DFT results

a Ga dangling bond (backed by two As and one O) near the interface of Al2O3 on cation-terminated In0.5Ga0.5As(001), 0.5 Å into the In0.5Ga0.5As from interface 2, the lower cation-terminated (001) face of In0.5Ga0.5As against Al2O3, total charge 0, reaction: Ga• + H2S → Ga-SH + H by r²SCAN (remark: one path at one site in one model; the released atom ends up bonded, not free; not checked against measurements) → energy of the initial state with respect to the neutral dangling bond plus free H2S -0.19 eV, transition-state energy, ETS, with the bare neutral dangling bond and H2S in the gas phase as the energy zero 0.72 eV
low-density SiO2 glass, one NO molecule, lowest-energy interstitial site of one cell, centre 3.17 Å from the nearest pristine host atom, shortest contact with the host N···O 2.97 Å, static configuration by r2SCAN+rVV10 (remark: the glass is a bond-switching model; the search can miss sites where the gas takes an electron or reacts) → net AIM charge on the molecule 0.00 e, fraction of the free-molecule spin retained on the molecule 0.99, separation of the bonded atoms in the molecule 1.164 Å, maximum atomic displacement of the glass 0.03 Å, deformation energy of the glass 0.00 eV
baddeleyite (ZrO2), point defect Tc_Zr, charge +1, spin 1, about C1 symmetry, nucleus: O with 1 Tc at 2.09 Å and 3 Zr at 2.19 to 2.34 Å, 2.09 Å from the atom with the most spin by HSE → principal component of A(¹⁷O) with the smallest absolute value -2.96 MHz, principal component of A(¹⁷O) with the second-largest magnitude 4.20 MHz, principal component of A(¹⁷O) with the largest absolute value -8.27 MHz, core contribution to the ¹⁷O Fermi contact term 2.26 MHz
zinc-blende InP in F-43m, P on In's site next to P on In's site, in its lowest form at each charge by HSE → lowest principal value of the defect elastic dipole, q = -2, Fermi energy at the valence-band maximum (expansion positive) -10.9 eV, intermediate principal value of the elastic dipole tensor (positive = expansive) for charge state -2, Fermi level at the VBM -6.3 eV, highest elastic dipole principal value for the defect with charge -2, Fermi level at the top of the valence band (expansion positive) 3.1 eV
BN in F-43m, Be on B's site next to C on N's site, charge -1, spin 1/2, about C3v symmetry, nucleus: B with 4 N at 1.53 to 1.58 Å, 4.08 Å from the atom with the most spin, mean of 3 alike by HSE → CQ(¹¹B) -0.42 MHz, quadrupole asymmetry parameter 0.18, Voronoi spin population of the atom 0.005 electrons, l = 0 projected spin population in the atom's PAW sphere 0.001 electrons, net p-electron spin within the atom's projector augmented-wave sphere 0.004 electrons
MgO in Fm-3m, F on O's site next to Sc on Mg's site, charge +1, spin 1/2, about C2v symmetry, nucleus: Sc with 5 O at 2.12 to 2.20 Å and 1 F at 2.26 Å, part of the defect and with the most spin by PBEsol on HSE06 geometries → Voronoi spin population of the atom 0.503 electrons
V2AlC in P63/mmc, #194, MAX phase, (0001)[2-1-10] shear, other stresses relaxed by r²SCAN → shear stress (true) at 1.4% applied shear strain 2.24 GPa, shear stress (true) at 3.5% applied shear strain 5.49 GPa, shear stress (true) at 7% applied shear strain 10.4 GPa, shear stress (true) at 10.5% applied shear strain 14.2 GPa, shear stress (true) at 12.2% applied shear strain 15.4 GPa, shear stress (true) at 14% applied shear strain 16.0 GPa
amorphous Al2O3 with 7.2 OH per nm², surface O atom (bonded to 2 Al; accepting an H bond from N; 1.0 Å below the adsorbate-free surface's top heavy atom) beside reacted Ta(NtBu)(NEt2)3 (turned into C16H41N4Ta (with H2 from the slab, on O)), coverage 0.45 per nm² by r2SCAN on r2SCAN+rVV10 geometries (remark: one small patch, and a learned potential made the glass; the surface is metastable, as it has a lower form; other products may be lower) → atoms-in-molecules (AIM) charge on O in the ground state -1.60 e, O Bader charge (core-hole state, incl. hole charge) -0.90 e
amorphous InGaZnO_x (In/Ga/Zn molar ratio 2/1/3), In atom (neighbours O at 2.15, 2.16, 2.19 and 2.44 Å; nearest metal Zn at 3.03 Å; 1.8 Å from the defect) with the most spin in its sphere at an O vacancy with one H 3.0 Å away (charge 0; as H on metal; the missing O was bonded to 2 In and 2 Zn; the metals nearest to the vacant site are In at 1.8 Å, Zn at 2.1 Å, Zn at 2.1 Å, Zn at 2.5 Å and Zn at 3.4 Å) by LAK on r2SCAN geometries (remark: not checked against measurements; a learned potential made the glass; the structure isn't a minimum in HSE06; the isotropic part lacks core polarization; this form is never the stable one in HSE06) → ¹¹⁵In hyperfine tensor average (Axx + Ayy + Azz)/3 2971 MHz, principal hyperfine parameter Aii of ¹¹⁵In (smallest in magnitude) 2893 MHz, principal value of A(¹¹⁵In) with the second-largest magnitude 2898 MHz, A_max(¹¹⁵In) (hyperfine principal value of largest magnitude) 3121 MHz
clean AlN(10-10) surface, ordered monolayer of the carboxylic acid C5H10O2 (R-COOH → RCOO* + H*, R = butyl, H* on a surface anion), molecular coverage 3.24 nm⁻², 1 per periodic cell by r2SCAN+rVV10 on rev-vdW-DF2 geometries (remark: not checked against measurements) → reaction energy per molecule relative to the uncoated surface and gas-phase molecules (negative = favorable) -5.11 eV
the aqueous cleavage of the Al-N bond of AlCl2(H2O)-NHAl(OH)2(H2O) (a cluster model of AlN) by F⁻, 3 further explicit waters, etchant at 1 mol/L, a path on which the metal first binds the new group by PBE0-D3(BJ)/SMD//B3LYP-D4 (remark: this method missed its lab check; includes the metal's uptake of water; the metal may hold too few waters; forms with a further bridge, which can be much lower, were left out) → complexation free energy at 25 °C (reactant complex minus separated reactants) -15.2 kJ/mol, free energy of activation from the separated reactants to the first transition state at 25 °C (Al–F bond formation with 2 hydrogen transfers) 11.4 kJ/mol, Gibbs energy with respect to the infinitely separated reactants of the intermediate with the bond intact and a new group other than water coordinated to the metal at 25 °C -37.8 kJ/mol, ΔG_TS2 relative to the free reactants (Al-N breaking, T = 25 °C) 11.9 kJ/mol, ΔGPC relative to isolated reactants (T = 25 °C) -71.2 kJ/mol
O-terminated TiN(111) (1 ML of O on the sites of the next N layer, with H on one third of the O atoms), Cl atom (bonded to Ta, and to Ti of the surface) of intact adsorbed TaCl5, adsorbed at an areal density of 1.08/nm² by PBEsol ΔSCF on r2SCAN+rVV10 geometries (remark: its lab check passed, but had no case like this; an idealized termination; a bond of the surface opens) → binding energy of the Cl 2p3/2 photoemission line (zero at the Fermi level, calibrated using one measured line) 199.53 eV
bare tetragonal SrTiO3(001), TiO2-ended, after 5.0 O per nm² were each replaced by 2 Br, 1.21 nm² supercell by HSE06//r2SCAN+rVV10 (remark: a rebuilt layer, which a real surface needn't reach) → valence band maximum of the slab's upper half relative to vacuum -7.15 eV, LUMO level of the upper half of the slab relative to vacuum -4.48 eV
isolated Hf atom adsorbed at the B-type ledge of Cu(111) (triangular microfacet geometry) by transition-state theory on r2SCAN+rVV10 (remark: this method missed its lab check on barriers; the adatom is metastable, as it's lower once it enters or rearranges the surface; the prefactor is assumed, and may be tenfold off; only a scale, as the barrier is under 3 kT) → exchange rate per path for step descent at 25 °C 1.1e+11 s⁻¹, exchange rate per path for step descent at 100 °C 1.9e+11 s⁻¹, exchange rate per path for step descent at 250 °C 3.6e+11 s⁻¹, exchange rate per path for step descent at 400 °C 5e+11 s⁻¹
β-Si3N4(0001) surface terminated with 6.0 NH2 and 6.0 NH per nm², band of the rock of NH2 bonded to Si (3 modes per cell) at the reacting site before the step N-H* + RuCp2 → N-Ru(C5H5)* + CpH, 1.5 nm² surface cell by r2SCAN+rVV10 (remark: such values missed their lab check in r2SCAN+rVV10) → intensity-weighted harmonic frequency ΣI_iω_i/ΣI_i 875 1/cm, harmonic frequency with H replaced by D 697 1/cm
single Ge atom adsorbed on monolayer WS2 by rev-vdW-DF2 (remark: not checked against measurements) → Eb of the adatom relative to the free atom (negative = bound) -1.166 eV
pristine bixbyite-type In2O3(111), surface In atom (bonded to 5 O, and to Cl of the adsorbate; 0.8 Å below the adsorbate-free surface's top heavy atom; one of 2 alike) beside reacted SiH2Cl2 (split into ClH2Si (on O) and Cl (on In)), adsorbed at an areal density of 0.56/nm² by HSE06 ΔSCF on r2SCAN+rVV10 geometries (remark: its lab check passed, but had no case like this; other products may be lower) → binding energy offset of the indium 3d5/2 photoemission peak from the substrate's own peak -0.05 eV
the gas-phase dissociative ionization e⁻ + CoCp(C4H6) → CoCp⁺ + 1,3-C4H6 + 2 e⁻, ligand: butadiene by r2SCAN-D4//ωB97X-D3(BJ) (remark: not checked against measurements) → thermochemical threshold at 0 K 9.87 eV
near-interface C_O plus F in an a-SiO2/a-InGaZnO4 stack, 4.0 Å from interface 1 on the amorphous InGaZnO4 side by HISS (remark: one site in one model; shallow levels aren't counted; includes a wider rearrangement of the stack) → thermodynamically stable charge state for all Fermi levels in the gap of amorphous InGaZnO4 5 e
adsorbed Au4 cluster on the basal plane of monolayer 1T-SnS2, lowest-energy geometry found, no chemical reaction with the support by rev-vdW-DF2 (remark: the same calculation in r2SCAN+rVV10 missed its lab check; rests on an intact structure that is metastable against reacting with the surface) → binding energy per atom relative to isolated adatoms (positive = bound) 0.60 eV, detachment energy of one atom to an isolated adatom 0.48 eV
amorphous InGaZnO4 surface model (OH coverage = 6.9 nm⁻²), band of the O-H stretch of weakly hydrogen-bonded OH bonded to Ga (one mode per cell) at the reacting site before the step O-GaMe2* + H2O → O-GaMe(OH)* + CH4 (earlier: GaMe3 binds at O-H and loses Me as CH4), 1.2 nm² surface cell by GGA-PBEsol (remark: not checked against measurements; one small patch, and a learned potential made the glass; noisy force constants) → per-cell infrared absorption intensity for light polarized normal to the surface 0.0 km/mol
Ga vacancy near the GaN(1-100)/SiO2 interface, in the GaN, 0.6 Å away from interface 2, site bonded to 3 nitrogen and 1 oxygen atoms by r²SCAN (remark: one site in one model; includes a wider rearrangement of the stack; the carrier is trapped on other atoms nearby; not converged with the cell's size; the same calculation in HSE06 missed its lab check) → (+3/+1) charge transition level above the VBM of GaN 0.27 eV, (+1/0) charge transition level above the VBM of GaN 1.84 eV
surface reaction Ru(C6H6)* ⟶ Ru* + C6H6* over Al-terminated RuAl (100) bearing 9.3 Al per nm² of precoverage, supercell area of 1.07 nm² by RPBE//rev-vdW-DF2 (remark: only an estimate, as no saddle converged; it binds differently on the clean surface; the clean surface's value is doubtful) → TS energy shift, covered minus clean surface, gas-referenced -2.00 eV
Si(100)-(2×1), with one Br on each dimer atom, one impact of a neutral 35 eV Ar atom, incident along the normal, aimed at a point 0.1 Å from the highest atom, which is Br, on a line that passes 0.10 Å from Br 2.1 Å above the top and 0.70 Å from Si at the top, slab at 0 K, at the moment of the greatest force on the projectile by r2SCAN molecular dynamics (remark: one trajectory, not a mean) → net force on the projectile 77.1 eV/Å, internuclear distance between the projectile and the closest Br atom 1.46 Å, projectile depth below the topmost host atom (negative if above) -3.39 Å, E_kin,proj 1.80 eV
V_N defect in the interface region of a-Al2O3 on a-Si3N4, 5.2 Å deep in the a-Si3N4 layer measured from interface 2, bonded to 3 Si by TASK (remark: one site in one model; a metastable level in HSE06; not converged with the cell's size; the same calculation in HSE06 missed its lab check) → thermodynamic transition level ε(-2/-3) relative to the valence band maximum of amorphous Si3N4 1.84 eV
α-phase Ga2O3 (space group R-3c) with 2.08% of the O atoms replaced by F (1.3×10²¹ cm⁻³), non-SOC calculation, ordered array of neutral impurities, host at its undoped r2SCAN lattice constants by HSE06 on r2SCAN geometries (remark: not checked against measurements) → Fermi energy measured from the bottom of the conduction band for rigid filling of the undoped host bands with as many electrons 1.294 eV, g(EF) of the undoped host in the rigid-band model at equal electron concentration 1.9e+21 per eV per cm³
reaction Ru(acac)2(CO)2* → Ru(acac)2(CO)* + CO* on Ru(10-11), acac: acetylacetonate by RPBE//rev-vdW-DF2 (remark: this method puts whole depositions too far uphill) → ΔEr (each adsorbed species calculated separately) -1.01 eV
Ir(111)-(2×2) with 0.25 ML of O in fcc sites, O atom (in C3CoNO4; bonded to N) of reacted Co(CO)3(NO) (split into C2CoNO3 (on Ir) and CO (on Ir and O)), adsorbed at an areal density of 0.98/nm² by PBEsol ΔSCF on r2SCAN+rVV10 geometries (remark: not checked against measurements; other products may be lower) → O 1s binding energy shift relative to O bonded to N in gas-phase Co(CO)3(NO) (work function of the adsorbate-free surface added) -3.47 eV
(V_N + 2H) defect near the interface of Al2O3 with the GaN(0001) substrate, 4.1 Å inside GaN from interface 1, Al2O3/GaN on the (0001) Ga face by HISS (remark: one site in one model; not checked against measurements) → Eb(2 H), free-atom reference, positive if bound, EF = E_VBM + Eg/2 of GaN 4.53 eV, binding energy vs. 2 free H atoms (bound if > 0), Fermi energy at the conduction-band minimum of GaN 4.16 eV
Si–C bond cleavage by aqueous NH2O⁻ in the low-k organosilicate cluster model Si(OSiH3)2(OH)-CH3, microsolvated by 3 additional waters, etchant at 1 mol L⁻¹, second alternative to the lowest-energy path found, associative mechanism by r2SCAN-D4/SMD//B3LYP-D4 (remark: this method missed its lab check) → Δ‡G at 25 °C (greatest increase from the reactants or any preceding local minimum) 142.9 kJ/mol
amorphous InGaZnO_x (In/Ga/Zn molar ratio 10/1/1), Zn atom (bonded to 5 O; 2.63 Å from the defect) at an O vacancy holding one H (charge -1; as H on metal; the missing O was bonded to 4 In; nearest metals In at 2.0 Å, In at 2.4 Å, Zn at 2.6 Å, In at 2.8 Å and In at 2.8 Å) by HSE06 on r2SCAN geometries (remark: such values missed their lab check; a learned potential made the glass; it may ionize in a larger cell; metals trap two of the electrons, and in HSE06 such forms are almost never as stable as charge +1; includes a lasting rearrangement of the glass) → ⁶⁷Zn quadrupolar coupling constant C_Q 16.7 MHz
Ge, point defect Hg_Ge, at the measured lattice, charge 0, spin 1, about C3v symmetry, nucleus: Ge with 4 Ge at 2.43 to 2.46 Å, 3.99 Å from the atom with the most spin, mean of 3 alike by HSE (remark: the ground state is unsure; probably depends on the cell's size; sensitive to the k-mesh; the isotropic part lacks core polarization) → germanium-73 hyperfine tensor eigenvalue closest to zero -0.25 MHz, ⁷³Ge hyperfine principal value A2 (ordered by magnitude) -0.41 MHz, principal component of A(⁷³Ge) with the largest absolute value -1.77 MHz